atomic H adsorbed on Ru(0001) precovered with 1.3 dmbd per nm², 1.59 nm² cell, dmbd: 2,3-dimethylbutadiene by r²SCAN+rVV10//rev-vdW-DF2 (remark: the same calculation in rev-vdW-DF2 missed its lab check on clean surfaces) -> E_f [reference species: H₂(g)] -0.67 eV